Computed values

| compound | symmetry | functional | remark | enthalpy of mixing ΔH<sub>mix</sub> from the P4mm end members TiRuRhAl and TiRuIrAl [meV atom⁻¹] |
|---|---|---|---|---|
| Al2IrRhRu2Ti2 | I4mm | DFT (LDA) | doubtful: it includes the strain energy of another functional's geometry | -4.274 |